Computed values

compound & functional & remark & ΔE$_{ads}$ at the bottom of the step, from the free atom (negative for exothermic adsorption) [eV] \\
\hline
single Cu adatom at an A-type step on Cu(111) with 50% Ag in the edge row, at every other site & r2SCAN+rVV10 & this method missed its lab check on metal adatoms; the added element's arrangement is assumed & -3.762 \\
Mo/Ir(111) (single adatom, B step, triangular microfacet) & PBEsol & the same calculation in r2SCAN+rVV10 missed its lab check on metal adatoms & -6.939 \\
Mo adatom at a close-packed step on Mo(110) with Al at alternate step-edge sites & PBEsol & the same calculation in r2SCAN+rVV10 missed its lab check on metal adatoms; the adatom is metastable, as it's lower once it enters or rearranges the surface; the added element's arrangement is assumed & -6.535 \\
single Rh adatom at a B-type step on Rh(111) with Sb in every other edge site & PBEsol & the same calculation in r2SCAN+rVV10 missed its lab check on metal adatoms; the adatom is metastable, as it's lower once it enters or rearranges the surface; the added element's arrangement is assumed & -5.776 \\
single Al adatom at a close-packed step on Al(100) & PBEsol & the same calculation in r2SCAN+rVV10 missed its lab check on metal adatoms & -3.533 \\
single Al adatom at a type-A step edge (square microfacet) of Pt(111) & RPBE & the same calculation in r2SCAN+rVV10 missed its lab check on metal adatoms & -5.427 \\
Ag/Co(0001) (single adatom, B step, triangular microfacet) & RPBE & the same calculation in r2SCAN+rVV10 missed its lab check on metal adatoms & -2.217 \\
a single Ru adatom at an A step (with a square microfacet), with Bi in every third site of its edge, of Ru(0001) & r2SCAN+rVV10 & this method missed its lab check on metal adatoms; the adatom is metastable, as it's lower once it enters or rearranges the surface; functionals disagree on its spin; the slab's magnetism may be an artefact; the added element's arrangement is assumed & -6.308 \\